Computed values

At the DFT-r2SCAN level, Ba6In2P (P21/c) shows an electrons per atom (filled shells, P 3p) of 5.0 and a band centre from the Fermi level (filled shells, P 3p) of -1.99 eV.